DFT results

formula  space group  system  functional  result
ordered Ge3.5Si1.5C2  Cm, no. 8  -  r²SCAN  density of states within about 0.4 eV of the Fermi level 0.136 states/eV per atom
NbS  P3m1  Ce substituting for Nb, 1 in 18  GGA-PBEsol  density of states within about 0.4 eV of the Fermi level 0.719 states/eV per atom
Ba6NiCu  P-31c, no. 163  Au_{Ni}, substitution level 1/4  TM  density of states within about 0.4 eV of the Fermi level 1.062 states/eV per atom
CoAu3Ni3  Imm2  -  r²SCAN  density of states within about 0.4 eV of the Fermi level 0.943 states/eV per atom; spin polarisation near the Fermi level -63.54 %; largest spin moment on one atom 2.009 μB
Y2Ni3ZnGa4  P-4m2, no. 115  -  HISS  density of states within about 0.4 eV of the Fermi level 0.440 states/eV per atom
MgScGa6  P4/mmm  Cd substituting for Ga (site 1 of 2), 1 in 24  GGA-PBEsol  density of states within about 0.4 eV of the Fermi level 0.410 states/eV per atom
Sr3Ni4Sb4  I-42m  La substituting for Sr, 1 in 9  HSE  density of states within about 0.4 eV of the Fermi level 0.420 states/eV per atom
TiSnSe4  P-3m1, no. 164  Sb_{Sn}, substitution level 1/6  rVV10  density of states within about 0.4 eV of the Fermi level 0.405 states/eV per atom
La2Y2LuP5  C2/m, no. 12  -  r²SCAN  density of states within about 0.4 eV of the Fermi level 0.088 states/eV per atom
Pt4PdCu4  I4/mmm, no. 139  -  GGA-PBEsol  density of states within about 0.4 eV of the Fermi level 0.819 states/eV per atom
Rh3Ga4  R-3m  Au substituting for Rh (14-fold site), 1 in 12  r2SCAN+SOC  density of states within about 0.4 eV of the Fermi level 0.369 states/eV per atom
Mg5In4Ga  P4/mmm  -  GGA-PBEsol  density of states within about 0.4 eV of the Fermi level 0.375 states/eV per atom